Simulation summary

Formula, Space group, Method, Remark, net magnetic moment μ [Bohr magnetons per atom]
Bi1 Cd1 Cl1 O2, P4mm, rev-vdW-DF2, -, 0.00
La1 Te3 Y1, Cmcm, BEEF-vdW, -, 0.00
Rb2HgTe2, Ibam, DFT (PBE), -, 0.00
Cs2 S3 V1, Cmcm, r2SCAN+rVV10, the magnetic order is undecided, 0.17
Bi1 O3 Sb1, R-3, r2SCAN meta-GGA, -, 0.00
K3 O10 Sc3 Zr2, Cmcm, r2SCAN+rVV10, -, 0.00
Cl2 Cs1 Ge1 I1, Cm, r2SCAN meta-GGA, -, 0.00
Cs2 H6 Mn1 Rh1, C2/m, r2SCAN meta-GGA, -, 0.40
Bi2 Br2 O4 Pb1, I4/mmm, r2SCAN+rVV10, -, 0.00
B6 Os1 U2, Pbam, r2SCAN meta-GGA, -, 0.00
Pb1 Pd1 Sr1, Pnma, DFT (PBE), -, 0.00
AgGd3O6, P-1, r2SCAN+rVV10, -, 0.00
Mg2PdH, I4/mcm, DFT (PBE), -, 0.00
Al1 Ba1 Co1 O4, Pm, r2SCAN+U, -, 0.00
Be1 Cl4 Eu1, I41/amd, r2SCAN meta-GGA, -, 1.17
Ir1 Ru1 Sn2 Zr2, P-4m2, r2SCAN meta-GGA, -, 0.22
Mn1 O4 Ta1, P-1, r2SCAN+rVV10, -, 0.00
Mg3 Mn2 O6 Ti1, C2, r2SCAN+U, -, 0.67
B3 Hf8 Te6, R-3m, r2SCAN+rVV10, -, 0.00
Bi1 Br1 Pb1 Te2, P63mc, r2SCAN+rVV10, -, 0.00
Co3ZnC, Pm-3m, r2SCAN meta-GGA, -, 0.00
SrZrTeSe2, Pnma, r2SCAN+D3, -, 0.00
As2 Fe2 Li1, P4mm, r2SCAN meta-GGA, -, 0.00
Cs1 I3 Pb1, P-1, r2SCAN+rVV10, -, 0.00
Bi1 Pd6 Tl1, P4/mmm, r2SCAN meta-GGA, -, 0.00
Mn4 Ni1 Ta1, P4/mmm, r2SCAN meta-GGA, -, 0.00
C2 K1 O6 Sc1, R-3, r2SCAN meta-GGA, -, 0.00
Cu1 Hg1 I1 Te1, Pmc21, r2SCAN+rVV10, -, 0.00
LiLa4AuO8, Cmmm, DFT (PBE), -, 0.00
Ta10O7, I4/mmm, DFT (PBE), -, 0.00
Cu16 Mg6 Si7, Fm-3m, r2SCAN+rVV10, -, 0.00
ZnCoMn2O4, P-42m, r2SCAN+U, -, 0.00